DFT results

[r²SCAN] ScPd2Ga (Fm-3m), Pb substituting for Ga, 25% Pb: a = 6.416 Å, average of the 8 shortest interatomic distances from the doping site = 2.877 Å, change in average atomic volume = 3.777 %